Computed values

Task: estimate the HISS result for substitutional Ga on the Si site near the interface of Si3N4 on the polar faces of Al0.25Ga0.75N (4.0 Å into the amorphous Si3N4 from interface 1, the metal face, (0001), of Al0.25Ga0.75N against Si3N4, at a site bonded to 4 N) (remark: one site in one model; shallow levels aren't counted; its rebonding leaves an atom further out short of a bond).
Answer: stable charge state at the VBM of Al0.25Ga0.75N 1 e and most stable defect charge when the Fermi energy is at the bottom of the Al0.25Ga0.75N conduction band -1 e